| crystal | space group | functional | bulk modulus [GPa] |
|---|---|---|---|
| PbZnVO4(OH) | P212121 | r2SCAN+U | 86 |
| orthorhombic CaInO(BO3) | Pnma | r2SCAN | 122 |
| monoclinic MgFeVMo3O14 | P21 | r2SCAN+U | 59 |
| rhombohedral Sr2Cd15Sn2 | R-3m | r2SCAN | 51 |
| CaMoO3 | Pnma | r2SCAN+U | 179 |
| tetragonal BeAs2 | I4122 | r2SCAN+rVV10 | 63 |
| orthorhombic CaGa2Te4 | Cccm | r2SCAN | 28 |
| MgHg2Cd2Te5 | I-4m2 | r2SCAN | 40 |
| trigonal Ba6Rh2Ag | P-31m | r2SCAN+rVV10 | 18 |
| MgCdGe2As4 | I-4 | r2SCAN | 60 |
| orthorhombic YWB4 | Pbam | r2SCAN+rVV10 | 232 |
| rhombohedral CuScTe2 | R3m | r2SCAN | 60 |
| tetragonal Cu2InGaTe4 | I-42m | r2SCAN | 52 |
| tetragonal Ga4SnSb2Se | I-4 | r2SCAN | 51 |
| K2Mg3S4 | P2/c | r2SCAN | 26 |
| trigonal AgAlS2 | P3m1 | r2SCAN+rVV10 | 88 |